{"formula": "dissociative electron attachment to gas-phase RuI₂(CO) producing RuI₂⁻ and CO", "xc": "B2GP-PLYP-D3(BJ)//ωB97X-D3(BJ)", "remark": "not checked against measurements", "thermochemical threshold E_th(0 K) [eV]": -1.23}
{"formula": "the gas-phase ion-pair formation e⁻ + AlCl2(OMe) → AlCl2⁻ + OCH3⁺ (rearranged) + e⁻", "xc": "B2GP-PLYP-D3(BJ)//ωB97X-D3(BJ)", "remark": "not checked against measurements", "thermochemical threshold E_th(0 K) [eV]": 9.77}
{"formula": "the gas-phase dissociative electron attachment e⁻ + FeH2(CO)2 → FeH(CO)2⁻ + H", "xc": "ωB97M-V//ωB97X-D3(BJ)", "remark": "not checked against measurements; spin-contaminated", "thermochemical threshold E_th(0 K) [eV]": 1.01}
{"formula": "the gas-phase dissociative electron attachment e⁻ + InOBr → InO⁻ + Br", "xc": "CCSD(T)//ωB97X-D3(BJ)", "remark": "not checked against measurements", "thermochemical threshold E_th(0 K) [eV]": 0.41}
{"formula": "Cl⁺ fragment ion production via e⁻ + C₂F₅Cl → C₂F₅ + Cl⁺ + 2e⁻ in the gas phase", "case": "parent molecule: chloropentafluoroethane", "xc": "CCSD(T)//ωB97X-D3(BJ)", "thermochemical threshold E_th(0 K) [eV]": 16.52}
{"formula": "gas-phase dissociative electron attachment e⁻ + Ti(NH2)2(NMe2) → Ti(NH2)2⁻ + NMe2", "xc": "PBE0-D3(BJ)//ωB97X-D3(BJ)", "remark": "not checked against measurements", "thermochemical threshold E_th(0 K) [eV]": 3.17}
{"formula": "gas-phase dissociative ionization e⁻ + In(NHMe) → In + NHMe⁺ (rearranged) + 2 e⁻", "xc": "r2SCAN-D4//ωB97X-D3(BJ)", "remark": "not checked against measurements", "thermochemical threshold E_th(0 K) [eV]": 8.75}
{"formula": "dissociative electron attachment to gas-phase GeClI yielding Cl⁻ and GeI", "xc": "r2SCAN-D4//ωB97X-D3(BJ)", "remark": "not checked against measurements", "thermochemical threshold E_th(0 K) [eV]": 0.41}